Calculated properties

compound & system & theory & remark & energy change on adsorption of the intact reactant (negative if bound) [eV] & ΔE (separated reactants → product) [eV] \\
\hline
α-cristobalite SiO2(101) with 4.9 Cl per nm² & etch step (*O)3SiCl + H2O(g) → (*O)2SiCl(OH) + *OH (H2O breaking the Si-O back bond), 1.63 nm² cell & HSE06-D3(BJ)//r²SCAN+rVV10 with a CCSD(T) cluster correction & not checked against measurements & -0.18 & 0.05 \\